Crystal & Symmetry & Case & Method & Mean initial-state estimate of the Se 3d5/2 binding energy [eV] & Range of the initial-state estimates of Se 3d5/2 over the sites [eV] \\
\hline
TiH2Se3 & #4 & element: Se & r2SCAN, initial state alone & 53.31 & 0.38 \\